DFT results

KSrCoCl5 (C2/c) by r2SCAN+U+rVV10 -> ΔEf -1.97 eV atom⁻¹
Fe5Al4Si (P4/mmm) by r2SCAN meta-GGA -> ΔEf -0.22 eV atom⁻¹
Li2MgTiO4 (I-4m2) by r2SCAN meta-GGA -> ΔEf -2.87 eV atom⁻¹
Ba3ScMo2O9 (Cm) by r2SCAN+U -> ΔEf -2.96 eV atom⁻¹